We ran GGA-PBEsol on monoclinic In<sub>2</sub>AlPAs<sub>2</sub> (Pm) and found that its CBM effective mass is 0.04 m₀. We ran AK13 on Al2AgAuO4 (P-6m2) and found that its CBM effective mass is 0.59 m₀. We ran r²SCAN on CdSnCl6 (P312) and found that its CBM effective mass is 0.33 m₀. When cubic Kr (Fm-3m) is calculated with DFT-LDA, the CBM effective mass is 0.51 m₀. Experiment gives Kr (solid, Fm-3m) an electron mass of 0.5 m_e (from Wannier series of methyl iodide impurity, impurity absorption spectra). We ran DFT-LDA on cubic Li<sub>6</sub>PO<sub>5</sub>I (F-43m) ((001) in-plane biaxial strain of +3%) and found that its CBM effective mass is 0.52 m₀. We ran GGA-PBEsol on monoclinic Zn<sub>2</sub>P<sub>2</sub>O<sub>7</sub> (P2<sub>1</sub>/c) and found that its CBM effective mass is 0.42 m₀. When trigonal Ga<sub>4</sub>Al<sub>4</sub>TeSe<sub>7</sub> (P3m1) (+1.5% (0001) biaxial strain, out-of-plane dimension fixed) is calculated with rev-vdW-DF2, the CBM effective mass is 0.13 m₀. We ran r²SCAN on Ba4C2N4Br2ICl (P1) and found that its CBM effective mass is 0.50 m₀. We ran TASK on triclinic C<sub>12</sub>H<sub>24</sub>N<sub>2</sub>Se<sub>2</sub> (P-1) and found that its CBM effective mass is 3.39 m₀. When hexagonal zinc sulfide ZnS (P6<sub>3</sub>mc) (at a pressure of 5 GPa) is calculated with GGA-PBEsol, the CBM effective mass is 0.18 m₀. Experimentally, ZnS (hexagonal (C6v)) at ambient pressure has an electron mass of 0.28 m_e (single crystal). When monoclinic Cs<sub>4</sub>Pb<sub>4</sub>I<sub>3</sub>Cl<sub>9</sub> (Pm) ((100) in-plane biaxial strain of +3%) is calculated with GGA-PBEsol, the CBM effective mass is 0.80 m₀. We ran rVV10 on monoclinic C<sub>2</sub>As<sub>2</sub>F<sub>12</sub>N<sub>2</sub>Te<sub>4</sub> (P2<sub>1</sub>/c) (remark: doubtful) and found that its CBM effective mass is 1.91 m₀.